DFT results

gittinsite (CaZrSi2O7), N dopant on an O site (N_O), crystallographic site 2b, atomic coordinates (0, 0.23, 0.5) by r²SCAN with HSE06 band edges => charge-state transition level (+1/0) referenced to the VBM 1.38 eV, donor ionization energy (+1/0) 5.22 eV, acceptor ionization energy (0/-1) 2.52 eV, charge-state transition level (0/-1) under the CBM 4.08 eV
ordered Mg0.25Cd0.75O (P-43m), Mg self-interstitial (Mg_i) by r²SCAN with HSE06 band edges (remark: further charges may be stable) => charge-state transition level (+2/+1) referenced to the VBM 1.71 eV, charge-state transition level (+2/+1) under the CBM 0.12 eV, charge-state transition level (+1/0) referenced to the VBM 1.80 eV, donor ionization energy (+1/0) 0.03 eV
Ge4Se9 (Pca21), Se vacancy, site 4a at 0.15 0.3 0.09 by HSE06 hybrid DFT (remark: further charges may be stable) => acceptor ionization energy (0/-1) 1.96 eV, charge-state transition level (0/-1) under the CBM 0.39 eV, charge-state transition level (-1/-2) referenced to the VBM 1.98 eV, charge-state transition level (-1/-2) under the CBM 0.37 eV
ordered ZnSe0.875S0.125 (F-43m), N dopant on a Se site (N_Se), Wyckoff site 4a, x = 0, y = 0, z = 0 by r²SCAN with HSE06 band edges => acceptor ionization energy (0/-1) 0.12 eV, charge-state transition level (0/-1) under the CBM 2.35 eV
Nd10S19 (P42/n), F dopant on a S site (F_S), 8g (0.05, 0.15, 0.56) by r²SCAN with HSE06 band edges (remark: 4f levels left out) => charge-state transition level (+1/0) referenced to the VBM 1.17 eV, donor ionization energy (+1/0) 0.02 eV
strontium orthogermanate (Fddd), O self-interstitial (O_i) by r²SCAN with HSE06 band edges => charge-state transition level (+2/+1) referenced to the VBM 0.03 eV, charge-state transition level (+2/+1) under the CBM 5.21 eV, charge-state transition level (+1/0) referenced to the VBM 0.99 eV, donor ionization energy (+1/0) 4.24 eV, acceptor ionization energy (0/-1) 2.70 eV, charge-state transition level (0/-1) under the CBM 2.54 eV
ordered Cd0.75Zn0.25Te (P-43m), Li dopant on a Zn site (Li_Zn) by r²SCAN+rVV10 with HSE06 band edges => acceptor ionization energy (0/-1) 0.08 eV, charge-state transition level (0/-1) under the CBM 1.63 eV
zinc phosphorus trisulfide (C2/m), H interstitial defect (H_i) by HSE06 hybrid DFT => charge-state transition level (+1/-1) referenced to the VBM 1.72 eV, charge-state transition level (+1/-1) under the CBM 1.46 eV
MgAl2Se4 (R-3m), Li dopant on a Mg site (Li_Mg) by r²SCAN+rVV10 with HSE06 band edges (remark: further charges may be stable) => acceptor ionization energy (0/-1) 0.64 eV, charge-state transition level (0/-1) under the CBM 1.44 eV
MgCd2Te3 (Cc), Cd-on-Te antisite defect (Cd_Te), Wyckoff site 4a, x = 0.38, y = 0.42, z = 0.13 by HSE06 hybrid DFT (remark: further charges may be stable) => charge-state transition level (+2/0) referenced to the VBM 1.20 eV, charge-state transition level (+2/0) under the CBM 0.95 eV
Nb2SiTe4 (P21/c), I dopant on a Te site (I_Te), Wyckoff 4e, x = 0.12, y = 0.73, z = 0.88 by r²SCAN+rVV10 with HSE06 band edges => charge-state transition level (+1/0) referenced to the VBM 0.26 eV, donor ionization energy (+1/0) 0.12 eV
ordered Hg0.5Zn0.5S (Cm), S self-interstitial (S_i) by HSE06 hybrid DFT => charge-state transition level (+2/0) referenced to the VBM 0.72 eV, charge-state transition level (+2/0) under the CBM 0.80 eV